PET-MAD (on structures that it relaxed, not DFT) gives ThZrN2 (10-14) (R-3m) an Ea(CH4(g) dissociative adsorption, MLIP//MLIP) of 0.59 eV and an activation energy for CH4* dissociation (ML potential energies and geometries) of 0.94 eV.